formula  symmetry  case  method  remark  result  measured
Ag2CdSnS4  I-42m  As substituting for S, 1 in 16  DFT-r2SCAN  -  energy of substitution 1.6 eV  -
ScPtIn2  I4/mmm  (100) surface, 6.7 Å film  DFT-r2SCAN  -  surface energy γ 1.0 J/m²  -
rhombohedral Zn  R-3m, No. 166  -  DFT-HSE06  -  average DOS within approximately ±0.4 eV of the Fermi level 0.218 states/eV per atom  -
monoclinic Sn3Ge7Si2  Cm, No. 8  Al dopant on a Ge site (AlGe) (site 3 of 7), site fraction 1/21  DFT-HSE06  -  average DOS within approximately ±0.4 eV of the Fermi level 0.109 states/eV per atom  -
tetragonal WO3  P-42_1m, No. 113  Ir dopant on a W site (IrW), site fraction 1/8  SCAN+rVV10  doubtful: it includes the strain energy of another functional's geometry  energy of substitution 7.8 eV  -
trigonal Ba2Au6Ge3  P31m, No. 157  neutral Au self-interstitial (Au_i), calculated in a cell of 33 atoms  TM  -  average DOS within approximately ±0.4 eV of the Fermi level 0.389 states/eV per atom  -
orthorhombic MgZn2S3  Cmc2_1, No. 36  -  rVV10  -  calculated maximum gap around the Fermi energy 2.450 eV; calculated highest occupied to lowest unoccupied eigenvalue gap 2.450 eV  -
orthorhombic AgTaSe2S  Cmc2_1, No. 36  -  DFT-r2SCAN  doubtful: the gap is so narrow that the bands may be inverted  CBM effective mass 0.60 m_0  -
monoclinic LaCrOSe2  C2/m, No. 12  Sn dopant on a Cr site (SnCr) (12-fold site), site fraction 1/6  DFT-PBEsol  -  average DOS within approximately ±0.4 eV of the Fermi level 0.125 states/eV per atom; spin polarization around the Fermi energy 20.64 %; total spin moment ms of the cell 14.29 μB; maximum local spin moment 2.873 μB  -
LiCl2  P-1  Mg substituting for Li, 1 in 8  SOGGA  -  total spin moment ms of the cell 0.997 μB; maximum local spin moment 0.369 μB  -
Mg3Hf2TiN6  -  (100) film, about 13 Å thick (on the ordered crystal's own axes)  DFT-HSE06  -  IP 4.5 eV  -
tetragonal Zr2MnIr2CuAl2  P-4m2, No. 115  Pt dopant on an Ir site (PtIr) (site 1 of 2), site fraction 1/8  DFT-HSE06  -  average DOS within approximately ±0.4 eV of the Fermi level 0.254 states/eV per atom  -
monoclinic Fe2Co3Ni4  C2/m, No. 12  (100) face, 10.0-Å-thick slab  r2SCAN+rVV10  -  surface energy γ 3.0 J/m²  -
L12 Pt3Al  -  (311) face, 3.5-Å-thick slab  r2SCAN+rVV10  doubtful: the cells may differ in a second way, such as a distortion that only some of them made, so their differences needn't come from the stated change  WF 5.2 eV  -
tetragonal Mn2CoZn  P4mm, No. 99  Cu dopant on a Co site (CuCo), site fraction 1/8  DFT-r2SCAN  -  average DOS within approximately ±0.4 eV of the Fermi level 0.696 states/eV per atom; spin polarization around the Fermi energy 23.73 %; total spin moment ms of the cell 49.93 μB; maximum local spin moment 2.953 μB  -
tetragonal MgZr4Rh5  P4/mmm, No. 123  (110) face, 9.2-Å-thick slab  r2SCAN+rVV10  -  average DOS within approximately ±0.2 eV of the Fermi level 0.517 states/eV per atom  -
NiAg2Al4  I4mm  (100) surface, 4.3 Å film  DFT-r2SCAN  doubtful: it includes the strain energy of another functional's geometry  surface energy γ 1.3 J/m²  -
rhombohedral SrNiCu2  R3m, No. 160  neutral vacancy on the Cu sublattice (VCu) (site 2 of 2), calculated in a cell of 32 atoms  DFT-r2SCAN  -  mean outward displacement of first-shell atoms from the defect site -0.002 Å; maximum atomic displacement in the host lattice 0.207 Å  -
cubic Fe11Si5  Pm-3m, No. 221  Pt dopant on a Fe site (PtFe) (next to 3 Fe and 5 Si), site fraction 1/22  DFT-r2SCAN  -  average DOS within approximately ±0.4 eV of the Fermi level 0.693 states/eV per atom; spin polarization around the Fermi energy -33.16 %; total spin moment ms of the cell 41.66 μB; maximum local spin moment 2.784 μB  -
MnGa4Al  I4/mcm  neutral H interstitial, 24-atom cell, from the pure elements  MS1  doubtful: it includes the strain energy of another functional's geometry  ΔEf 0.5 eV  -
D019 Ti3In  -  Ga dopant on an In site (GaIn), site fraction 1/6  AM05  -  average DOS within approximately ±0.4 eV of the Fermi level 1.266 states/eV per atom  -
tetragonal V3B2  P4/mbm, No. 127  -  DFT-HSE06  -  calculated band-gap energy 0.0 eV  band gap 0 eV (metallic, no gap)
monoclinic Hg3TeSe2  Pm, No. 6  -  Stillinger-Weber (force field)  -  transverse sound velocity vt of the polycrystalline aggregate 1.431 km s⁻¹; ΘD (elastic) 154.1 K  -
CuGa2AsSe2  Cmc21  (110) surface, 11.9 Å film  DFT-PBEsol  -  IP 4.7 eV  -